Computed values

We ran DFT-LDA on Ag(Tl) in Li₂Tl (space group Cmcm) (1 in 12) and found that its N(E) within ~0.4 eV of E_F is 0.302 states/eV per atom.